At the RPBE//r²SCAN+rVV10 level, a neutral Bi atom on Si's site in hydrogen-covered silicon (001)-2×1 surface with its in-plane lattice parameter changed by −1.5% (2.29 nm² surface cell) (remark: r2SCAN+rVV10 missed its lab check) shows an E$_{seg}$(L9→L1), that site's H going to ½ H$_{2}$(g), negative if favourable of -1.91 eV.